Calculated properties

Within LDA, Hf0.5Zr0.5O2 (polar orthorhombic, Pca2_1) co-doped with Gd on 6.25% and Ge on 3.12% of cation sites, with charge-compensating vacancies on 1.56% of the O sublattice (zero pressure, one Zr15Hf14Gd2GeO63 SQS) is found to have a mean static relative permittivity at constant strain of 25.1, a static relative permittivity ε_r along the long axis a at constant strain of 21.2, a low-frequency dielectric constant along [010], clamped cell of 26.3 and a static dielectric constant parallel to the polarization axis c at constant strain of 27.7.
Within PBE0-D3(BJ)//ωB97X-D3(BJ), the reactant complex of the gas-phase protolysis Ta((CH3)3CN)(N(CH3)2)3 + H2O2 → Ta((CH3)3CN)(N(CH3)2)2(OOH) + HN(CH3)2 (2S+1 = 1) (remark: not checked against measurements) is found to have a H(298 K) − ΣH(free reactants, 298 K) of -33.9 kJ mol⁻¹.